PET-OMat-S (machine-learned potential) run on LaIr3GeSi (space group P63/mmc) finished: bulk modulus B = 184 GPa
DFT (PBEsol) run on CaBe2N2 (space group P-3m1, trigonal) finished: bulk modulus B = 165 GPa
PET-OMat-S (machine-learned potential) run on MgCd2CuS4 (space group P3m1, trigonal) finished: bulk modulus B = 56 GPa
PET-OMAD-S (machine-learned potential) run on Li9Ge4 (space group P63/mmc, hexagonal) finished: bulk modulus B = 35 GPa
DFT (PBEsol) run on L12 Pt3Ni (space group Pm-3m, cubic) finished: bulk modulus B = 271 GPa
SevenNet-0 (machine-learned potential) run on SrCaVO4 (space group I4mm, tetragonal) finished: bulk modulus B = 135 GPa
PET-OMat-S (machine-learned potential) run on ordered In0.25Ga0.75Sb (space group I-42m, tetragonal), I-42m-ordered finished: bulk modulus B = 42 GPa
MACE-MPA-0 (machine-learned potential) run on CdHgZnS3 (space group P3m1, trigonal) finished: bulk modulus B = 54 GPa